HSE06 hybrid DFT run on monoclinic ZrO2 (P21/c), Cl on O's site next to Ga on Zr's site, charge +1, spin 1/2, on the O site with 3 Zr at a mean 2.09 Å, about C1 symmetry, nucleus: O with 3 Zr at 2.10 to 2.18 Å and 1 O at 2.26 Å, 2.26 Å from the atom with the most spin (remark: this charge is never the stable one) finished: isotropic ¹⁷O hyperfine coupling a = -51.5 MHz, axial ¹⁷O hyperfine coupling b (A∥ = a + 2b) = -50.5 MHz, quadrupole coupling eQVzz/h of ¹⁷O = -4.50 MHz, field-gradient asymmetry η = 0.26, net spin on the atom (in its Voronoi cell) = 0.308 electrons, net s spin on the atom (in its PAW sphere) = 0.008 electrons
PBEsol on HSE06 geometries run on corundum (aluminium oxide), Mg–Si complex (Mg(Al)–Si(Al)), charge +1, spin 1/2, about C1 symmetry, nucleus: O with 4 Al at 1.88 to 2.04 Å, 2.47 Å from the atom with the most spin finished: isotropic ¹⁷O hyperfine coupling a = -12.0 MHz, axial ¹⁷O hyperfine coupling b (A∥ = a + 2b) = -28.9 MHz, quadrupole coupling eQVzz/h of ¹⁷O = -1.38 MHz, net spin on the atom (in its Voronoi cell) = 0.179 electrons
PBEsol on HSE06 geometries run on baddeleyite-type hafnium dioxide, Sn–Cu complex (Sn(Hf)–Cuᵢ), charge 0, spin 1/2, about C1 symmetry, nucleus: O with 2 Hf at 2.02 to 2.10 Å and 1 Sn at 2.15 Å, 2.15 Å from the atom with the most spin (remark: this charge is never the stable one) finished: isotropic ¹⁷O hyperfine coupling a = -74.5 MHz, axial ¹⁷O hyperfine coupling b (A∥ = a + 2b) = -11.6 MHz, quadrupole coupling eQVzz/h of ¹⁷O = 1.72 MHz, net spin on the atom (in its Voronoi cell) = 0.079 electrons
r²SCAN on HSE06 geometries run on HfZrO4 (Pc), Ag on Hf's site, polar orthorhombic phase, Hf and Zr in alternate (001) planes, charge 0, spin 1/2, about C1 symmetry, nucleus: O with 2 Hf at 2.10 to 2.14 Å, 1 Zr at 2.19 Å and 1 O at 2.20 Å, 2.2 Å from the atom with the most spin (remark: in a test radical the isotropic part was over 25% off the all-electron value) finished: isotropic ¹⁷O hyperfine coupling a = -65.4 MHz, axial ¹⁷O hyperfine coupling b (A∥ = a + 2b) = -54.4 MHz